{"formula": "rutile TiO2", "sg": "P4_2/mnm", "case": "substitutional zinc impurity at the titanium site (ZnTi), charge -1, spin 1/2, about Cs symmetry, nucleus: Ti with 6 O at 1.92 to 2.03 Å, 4.52 Å from the atom with the most spin, mean of 2 alike", "xc": "r2SCAN on HSE06 geometries", "remark": "this charge is never the stable one; in a test radical the isotropic part was over 25% off the all-electron value", "isotropic part of the ⁴⁷Ti hyperfine tensor [MHz]": -0.28, "⁴⁷Ti anisotropic hyperfine coupling b (A∥ = a + 2b) [MHz]": -0.18}